| Crystal | Functional | Remark | Result |
|---|---|---|---|
| Pm-3m SrTiO3(100) on Cmc21 Cs2S3(010) | r2SCAN+rVV10 | - | work of separation 0.683 J/m²; shortest distance across 2.68 Å; interface dipole 2.22 eV |
| fcc Ag (110) grown on tetragonal CuGaSe2 (110) | r2SCAN+rVV10 | this method failed a lab check: work of separation | work of separation 0.954 J/m² |
| L12 Ni3Si (111) grown on hexagonal Ru (0001) | r2SCAN+rVV10 | - | work of separation 4.54 J/m²; shortest distance across 2.43 Å; contact potential 0.160 eV |
| cubic BaO (100) grown on zinc-blende ZnTe (100) | r2SCAN+rVV10 | - | work of separation 0.821 J/m²; shortest distance across 1.92 Å; interface dipole -2.79 eV |
| rhombohedral AlF3 (01-12) grown on cubic CaO (100) | r2SCAN+rVV10 | - | work of separation 0.368 J/m²; shortest distance across 2.40 Å; interface dipole 0.0230 eV |
| perovskite SrBiO3 (011) grown on SiC (111)A (F-43m), fit 3 | r2SCAN+rVV10 | - | work of separation 4.86 J/m²; shortest distance across 1.62 Å; interface dipole -0.620 eV |
| fcc Pt (111) grown on CsCl-type LiTl (100), fit 4 | r2SCAN+rVV10 | - | work of separation 2.87 J/m²; shortest distance across 2.69 Å; contact potential 1.93 eV |
| R-3c Fe2O3(01-12) on P3121 AlPO4(10-10), fit 2 | r2SCAN+rVV10 | - | work of separation 1.05 J/m²; shortest distance across 1.78 Å; interface dipole -1.56 eV |
| tetragonal WSi2 (001) grown on orthorhombic Hf3AlN (001), fit 3 | r2SCAN+rVV10 | - | work of separation 3.77 J/m²; shortest distance across 2.40 Å; contact potential 0.654 eV |
| trigonal MgI2 (0001) grown on orthorhombic KCuO2 (110) | r2SCAN+rVV10 | - | work of separation 0.172 J/m²; shortest distance across 3.36 Å; interface dipole 0.360 eV |
| rhombohedral Ga2O3 (10-11) grown on cubic YN (100) | r2SCAN+rVV10 | - | work of separation 1.81 J/m²; shortest distance across 1.97 Å; interface dipole 2.76 eV |
| antifluorite Ir2P (111) grown on orthorhombic RuGa2 (001) | r2SCAN+rVV10 | this method failed a lab check: work of separation | work of separation 3.68 J/m² |
| trigonal BeF2 (10-10) grown on tetragonal CuGaSe2 (101) | r2SCAN+rVV10 | - | work of separation 0.558 J/m²; shortest distance across 1.94 Å; interface dipole 0.482 eV |
| tetragonal MnAl (001) grown on cubic TiN (100) | r2SCAN+rVV10 | - | work of separation 1.90 J/m²; shortest distance across 2.05 Å |
| α-Ti3AlC2 (0001) grown on L12 NbRh3 (111) | r2SCAN+rVV10 | - | work of separation 5.08 J/m²; shortest distance across 2.46 Å; contact potential -0.406 eV |
| C15 YPt2 (111) grown on 413 MAX phase AlTi4N3 (0001) | r2SCAN+rVV10 | - | work of separation 4.74 J/m²; shortest distance across 2.47 Å; contact potential 0.0534 eV |
| bcc W (110) grown on rutile IrO2 (100) | r2SCAN+rVV10 | - | work of separation 5.02 J/m²; shortest distance across 2.03 Å; contact potential -1.18 eV |
| tetragonal Sr3Ti2O7 (001) grown on TiO2 (112) (I41/amd) | r2SCAN+rVV10 | - | work of separation 0.763 J/m²; shortest distance across 2.52 Å; interface dipole -1.38 eV |
| P63/mmc Ta2AlC(0001) on I-42d MgSiAs2(110) | r2SCAN+rVV10 | this method failed a lab check: work of separation | work of separation 3.09 J/m² |
| P213 FeSi(110) on F-43m CdTe(110) | r2SCAN+rVV10 | - | work of separation 1.59 J/m²; shortest distance across 2.56 Å; interface dipole 1.01 eV |
| C15 HfMo2 (100) grown on orthorhombic Y3TaO7 (010) | r2SCAN+rVV10 | this method failed a lab check: work of separation | work of separation 2.27 J/m² |
| tetragonal ZrO2 (001) grown on trigonal CaSb2O6 (10-12) | r2SCAN+rVV10 | - | work of separation 1.50 J/m²; shortest distance across 1.91 Å; interface dipole 0.364 eV |
| fcc Al (111) grown on orthorhombic NbB (111) | r2SCAN+rVV10 | - | work of separation 3.28 J/m²; shortest distance across 2.20 Å; contact potential -0.0942 eV |
| bcc Li (111) grown on rhombohedral Ca2PI (0001) | r2SCAN+rVV10 | this method failed a lab check: work of separation | work of separation 0.429 J/m² |
| cubic SrO (100) grown on cubic PrN (100), fit 2 | r2SCAN+rVV10 | - | work of separation 0.476 J/m²; shortest distance across 2.67 Å; interface dipole -0.792 eV |
| rock-salt NaI (100) grown on cubic InP (110) | r2SCAN+rVV10 | - | work of separation 0.227 J/m²; shortest distance across 2.90 Å; interface dipole -0.593 eV |
| rhombohedral MnTiO3 (0001) grown on rhombohedral ZnTiO3 (0001) | r2SCAN+rVV10 | - | work of separation 2.08 J/m²; shortest distance across 2.22 Å; interface dipole -0.628 eV |
| bcc Li (110) grown on orthorhombic Y3Ge5 (010), fit 2 | r2SCAN+rVV10 | - | work of separation 1.53 J/m²; shortest distance across 2.50 Å; contact potential -0.556 eV |
| cubic Ge (111) grown on orthorhombic SrGa2Te4 (110), fit 2 | r2SCAN+rVV10 | - | work of separation 1.26 J/m²; shortest distance across 2.47 Å; interface dipole -0.0120 eV |
| F-43m BAs(110) on R-3c Al2O3(01-12) | r2SCAN+rVV10 | - | work of separation 1.12 J/m²; shortest distance across 1.50 Å; interface dipole 1.91 eV |
| trigonal TiS2 (0001) grown on orthorhombic Bi2TeO6 (110) | r2SCAN+rVV10 | - | work of separation 0.318 J/m²; shortest distance across 1.51 Å; interface dipole -0.751 eV |
| tetragonal PrOCl (001) grown on stannite Cu2CdGeTe4 (001) | r2SCAN+rVV10 | - | work of separation 0.203 J/m²; shortest distance across 3.15 Å; interface dipole -0.155 eV |